| crystal | symmetry | case | method | remark | highest optical phonon frequency at Γ [cm^-1] |
|---|---|---|---|---|---|
| Au₂N₂C₂SO | Pm | - | rVV10 | without LO-TO splitting | 2166 |
| chalcopyrite silver gallium telluride | - | +3% equibiaxial strain in (110), other strain components zero | DFT (r2SCAN) | without LO-TO splitting | 187 |